DFT results

Within r2SCAN, V segregated at the Σ3 (112)[1-10] symmetric tilt grain boundary in fcc Cu (one solute per 0.63 nm² of boundary area) (remark: not checked against measurements) is found to have a solute energy at the most stable free-surface site on either side of the fracture, relative to substitutional solution in bulk Cu (negative = segregates) of -0.07 eV.